Calculated properties

RPBE gives Ti3CN2 in #139 (remark: doubtful: it includes the strain energy of another functional's geometry) a formation energy from the elements of -1.3 eV atom⁻¹. PET-OMat-S (machine-learned potential) predicts that Cd replacing Ga (Cd_Ga) in GaAlZnSe4 in #82 (1 out of 5) has a substitutional energy of 0.8 eV. MACE-MPA-0 (machine-learned potential) gives ZrHfC2 in #166 a volume of 13 Å³ per atom. PBEsol gives FeMg3F8 in #65 an a of 6.557 Å, a b-axis length of 6.578 Å and a c lattice constant of 6.218 Å. PBE+D3 gives a (10-10) slab of indium (In) in #194 (film 11.6 angstroms in thickness) a WF of 3.7 eV. In the lab, In (I4/mmm) shows a work function of 4.06 eV (photoemission). LDA+U gives TiSiCO6 in #3 (remark: doubtful: it includes the strain energy of another functional's geometry) an E_mix (ref. TiSi2O6 and TiC2O6, both C222) of 1.519 meV per atom. optB86b-vdW predicts that a slab model of the (100) surface of AlGa2Ta (roughly 8 Å in thickness, outermost Al sites occupied by Tl) has a DOS near E_F (about ±0.2 eV) of 0.575 states/eV per atom. PBEsol predicts that CoAl2 in P-3m1 has a DOS near E_F (about ±0.2 eV) of 0.611 states/eV per atom, a Fermi velocity averaged over the Fermi surface of 4.585 10⁵ m/s, a DOS spin polarization near E_F of -3.29 % and a largest local spin magnetic moment μ_spin of 0.450 Bohr magnetons. SevenNet-l3i5+D3(BJ) (machine-learned potential) predicts that a neutral Cl vacancy (V_Cl) (1-fold site) in Cs2Ge2Cl3Br3 in #8 (30-atom supercell, referenced to the pure elements) has an E_form of 2.5 eV. LDA predicts that a (001) slab of MoW2Si6 in #21 (film 6.6 angstroms in thickness) (remark: doubtful: it includes the strain energy of another functional's geometry) has a surface formation energy of 2.5 J/m². PBE predicts that Zn replacing Ga (Zn_Ga) (site 2 of 2) in defect chalcopyrite manganese thiogallate (doped with 25% zinc) has a net spin magnetization integrated over the cell of 9 Bohr magnetons and a largest local spin magnetic moment μ_spin of 3.869 Bohr magnetons. PBEsol predicts that CuZnS2 in P3m1 has a formation energy from the elements of -0.5 eV atom⁻¹.